First-principles data

DFT-r2SCAN predicts that a neutral Mn vacancy in ScMn6Ge6 in P6/mmm (Mn-rich) has a formation enthalpy of 1.58 eV.
r²SCAN with HSE06 band edges gives substitutional tin on the bismuth site in Ti2Ni2AlBi in No. 122 (growth conditions giving the lowest defect formation energy) a defect formation enthalpy with the Fermi energy at midgap of 0.31 eV.
r²SCAN with HSE06 band edges gives substitutional barium on the indium site in ZnInGaO4 in No. 160 (remark: further charges may be stable) a (0/1-) defect level above the top of the valence band of 0.73 eV and a (0/1-) defect level below the bottom of the conduction band of 2.28 eV.
DFT-r2SCAN predicts that the (100) surface of Ba(SCN)2 in C2/c (ending in S over C) has an occupied surface-state level above the bulk VBM of 0.30 eV and a mean in-plane tensile surface stress of 0.3 N/m.
DFT-HSE06 predicts that a Ba2SeS(21-34) slab in No. 166 (Ba2SeS-terminated, with Ba2SeS beneath, from the bulk band edges) has a VBM depth below vacuum of 4.92 eV.
r²SCAN+rVV10 with HSE06 band edges predicts that La on Hg's site in HgCd7Te8 in F-43m (in the growth that favours it most) has a formation energy at the VBM for charge state +1 of 0.90 eV and a formation energy at the VBM for charge state 0 of 2.17 eV.
r²SCAN+rVV10 predicts that the random-alloy phase of GexSr1−xTe (x = 0.257) in No. 225 has a ΔE_f of -1.46 eV per atom.
DFT-HSE06 gives substitutional potassium on the barium site in BaTb2S4 in No. 62 (remark: 4f levels left out) a (1+/1-) defect level above the top of the valence band of 0.31 eV and a (1+/1-) defect level below the bottom of the conduction band of 2.26 eV.
DFT-r2SCAN predicts that a H-LaBO3(10-1) slab in No. 11 (terminated by 2 O, with B beneath) has a surface energy γ of 0.79 J m⁻².
DFT-HSE06 predicts that a vacancy on the lanthanum sublattice in La4Zr3O12 in No. 1 (on the 1a site, fractional coordinates 0.1, 0.27, 0.57) (remark: further charges may be stable) has a (0/1-) defect level above the top of the valence band of 1.72 eV, a (0/1-) defect level below the bottom of the conduction band of 3.76 eV, a (1-/3-) defect level above the top of the valence band of 2.04 eV and a (1-/3-) defect level below the bottom of the conduction band of 3.43 eV.
DFT-HSE06 gives a Ca2Sb2O2Se3(001) slab in No. 12 (terminated by half a plane of Se, with Sb beneath, from the bulk band edges) an electron affinity of 4.07 eV.
DFT-r2SCAN gives a BaSr2O3(10-10) slab in No. 164 (terminated by O (out of SrO), with Sr (out of SrO) and BaO beneath) a vertical relaxation of surface oxygen (negative towards the centre of the slab) of -0.47 Å.